Simulation summary

Q: What does mBEEF give for Ta4Cr3RuN4 (I4mm)?
A: The energy of mixing from TaCrN and TaRuN in the P4/nmm structure is 3.427 meV/atom.